Simulation summary

GGA-PBEsol gives indium as a solute on the (111) face of Cu in No. 225 (unreconstructed, with the A step (close-packed, with a square microfacet), on the vicinal (557) surface with terraces 12.4 Å wide, one In per 7.6 Å of step, with In as an adatom on the terrace, in an hcp hollow) (remark: converged only to about 0.04 eV) a work function minus that of the bare surface of -0.31 eV.
GGA-PBEsol gives an atomic F adsorbate on the (0001)-oriented surface of Ru in No. 194 (unreconstructed, with the A step (close-packed, with a square microfacet), on the vicinal (01-19) surface with terraces 10.5 Å wide on average, between A and B steps in turn, one F per 8.1 Å of step, with F in the terrace's middle, in an fcc hollow, bonded to 3 Ru of the terrace) (remark: converged only to about 0.04 eV) a work function minus that of the bare surface of 0.07 eV.